First-principles data

Within a model fitted to full electron-phonon transport (PBEsol, on bands fitted to HSE06's, with spin-orbit coupling), orthorhombic Ba2GeSe2S2 [Ama2, No. 40] is found to have a maximum p-type power factor (direction-averaged, from a model fitted to full matrix elements) of 3.0 μW/(cm K²) and an optimal orientation-averaged n-type S²σ from a model fitted to full e-ph matrix elements of 2.2 μW/(cm K²).
Within DFT (r2SCAN), the (210) surface plane of orthorhombic CaAuGa [Pnma, No. 62] is found to have a work function of 3.30 eV.